DFT results

* gas-phase abstraction Mo((CH3)3CN)2Cl2 + SiCl3 → Mo((CH3)3CN)2Cl + SiCl4: transition-state theory with Eckart tunneling on PW6B95-D3(BJ)//ωB97X-D3(BJ) (remark: not checked against measurements; overstated, as the saddle lies below the reactants) log10 of the rate constant in cm³ molecule⁻¹ s⁻¹ (100 °C, high-pressure limit) -15.4, log10 of the rate constant in cm³ molecule⁻¹ s⁻¹ (200 °C, high-pressure limit) -15.6, log10 of the rate constant in cm³ molecule⁻¹ s⁻¹ (300 °C, high-pressure limit) -15.6, log10 of the rate constant in cm³ molecule⁻¹ s⁻¹ (400 °C, high-pressure limit) -15.7